AgYSSe (P21, monoclinic) (under 4 GPa) was studied in MACE-MPA-0 (machine-learned potential), where its volume per atom equals 22.0 Å³/atom.
RhTa5 (Cmmm, orthorhombic) was studied in HSE06, where its volume per atom equals 17.2 Å³/atom.